Calculated properties

With r2SCAN+rVV10, we obtain for ThHTeBr (R3m) a VBM-referenced center of mass of the occupied Te 5s partial DOS of -9.58 eV, a n(Te 5p) per atom summed over filled states of 4.3, a VBM-referenced center of mass of the occupied Te 5p partial DOS of -1.05 eV, a n(Br 4p) per atom summed over filled states of 5.2 and a VBM-referenced center of mass of the occupied Br 4p partial DOS of -3.69 eV.

Calculations on YbGeBr4 (P2/m) with r2SCAN+rVV10 yield a V/N of 30.3 Å³/atom.

With r²SCAN, we obtain for Cs2SrNpO6 (Fm-3m) a strontium 4d density of states at the Fermi energy per eV per strontium atom of 0.14, a neptunium 6d density of states at the Fermi energy per eV per neptunium atom of 0.001, a neptunium 5f density of states at the Fermi energy per eV per neptunium atom of 0.72 and an oxygen 2p density of states at the Fermi energy per eV per oxygen atom of 1.46.

Calculations on AgHg(CO3)2 (C2/c) with r²SCAN yield a minimum C–O interatomic distance of 1.28 angstrom, a minimum Ag–O interatomic distance of 2.14 angstrom and a minimum Hg–O interatomic distance of 2.26 angstrom.

Calculations on Hf2Ni2Ir2ZnAl (P-4m2) with r²SCAN yield an unscreened Drude ħω_p of 4.92 eV, an energy of the lowest-lying plasmon of 16.17 eV, a solar-weighted absorptance of an optically thick sample of 45 %, a T_vis of a 10 nm film of 36 %, a width of the energy range where the principal components of Re ε differ in sign of 0.00 eV and an avg. Im ε_inter for λ from 800 to 2500 nm of 32.

Calculations on Y3Ni3Ir (Cmcm) with r²SCAN yield a Ni–Ni nearest-neighbor distance of 2.40 angstrom, a minimum Ni–Ir interatomic distance of 2.48 angstrom and a minimum Y–Ni interatomic distance of 2.79 angstrom.

Calculations on CrMn2Zn (P4/mmm) with r²SCAN yield a modulus of the manganese nuclear quadrupole coupling e²Qq/h of 6.39 MHz, a highest nuclear quadrupole resonance frequency of manganese of 1.92 MHz, an electric field gradient Vzz at Zn of -0.20 ×10²¹ V/m², a Zn-site field-gradient asymmetry parameter of 0.00, a modulus of the zinc nuclear quadrupole coupling e²Qq/h of 0.583 MHz and a highest nuclear quadrupole resonance frequency of zinc of 0.175 MHz.

Calculations on Rh4PdGa3 (P4/mmm) with r²SCAN yield a magnetic moment of 0.14 μB/atom.